Computed values

formula; symmetry; theory; result
ZrTeI; Pmn2₁; r²SCAN+rVV10; E_exf 17.3 meV/Å^2
HgFe₁₂O₁₃Cl₁₂; P1̄; r²SCAN+U+rVV10; E_exf 12.4 meV/Å^2
RhTeI; C2/m; r²SCAN+rVV10; E_exf 17.5 meV/Å^2
1T'-molybdenum ditelluride; -; r²SCAN+rVV10; E_exf 21.0 meV/Å^2
SrAuI; R-3m; vdW-DF-cx; E_exf 11.7 meV/Å^2
Ac2BiI2; P-3m1; vdW-DF3-opt2; E_exf 12.9 meV/Å^2
ThOBr₂; R3m; r²SCAN+rVV10; E_exf 13.7 meV/Å^2
LaHCl; R3̄m; r²SCAN+rVV10; E_exf 12.6 meV/Å^2
GdBrCl₂; Cmcm; r²SCAN+rVV10; E_exf 15.9 meV/Å^2
AuBr; P42/ncm; r²SCAN+rVV10; E_exf 16.2 meV/Å^2
rhombohedral ZIS; -; r²SCAN+rVV10; "E_exf 35.0 meV/Å^2; exfoliation energy without dispersion correction 18.7 meV/Å^2"
PtTe₄; C2/m; r²SCAN+D4; E_exf 19.6 meV/Å^2
PdV₂Se₆; C2/m; r²SCAN+rVV10; E_exf 24.8 meV/Å^2
FeOBr; Pmmn; r²SCAN+rVV10; "E_exf 16.3 meV/Å^2; exfoliation energy without dispersion correction 3.3 meV/Å^2"
Cs₃I₂; R3̄m; vdW-DF3-opt2; E_exf 14.5 meV/Å^2
titanic sulfate (Ti(SO₄)₂); P3̄; r²SCAN+D4; "E_exf 15.6 meV/Å^2; exfoliation energy without dispersion correction 5.4 meV/Å^2"